a free-standing slab model of the anatase (I41/amd) TiO$_2$ (001) surface containing 6 cation layers (2×2 cell, with 1 × (O replaced by 2 F) on each face per 57 Å² cell) was studied in r²SCAN+rVV10 (remark: not checked against measurements), where its surface stress along the cell's 7.55 Å edge (positive if tensile) equals -0.95 N/m, its surface stress perpendicular to the cell's 7.55 Å edge (positive if tensile) equals 4.12 N/m and its magnitude of the shear surface stress along the cell's 7.55 Å edge equals 0.00 N/m.